Simulation summary

| Compound | Case | Method | Shortest N_ads–Ru_surf bond distance [Å] |
|---|---|---|---|
| NO on p(2×2)-O/Ru(0001), 0.25 ML O in hcp hollows | undissociated, 0.99 molecules/nm² | rev-vdW-DF2 | 1.76 |